First-principles data

Within r2SCAN meta-GGA, the (100) surface of ZrTi4N (space group C2/c) is found to have a work function Φ of 3.61 eV.
Within r2SCAN meta-GGA, the (10-12) surface of Fe3GaSi2 (space group P-3m1) (no spin) is found to have a work function Φ of 4.85 eV.
The (100) surface plane of cubic silver (space group Im-3m) was studied in r2SCAN meta-GGA, where its work function Φ equals 4.02 eV. In the lab, Ag (Fm-3m) shows a work function of 4.6 eV ((100) face).
The (110) surface plane of Heusler ThAu<sub>2</sub>In was studied in r2SCAN+rVV10, where its work function Φ equals 4.04 eV.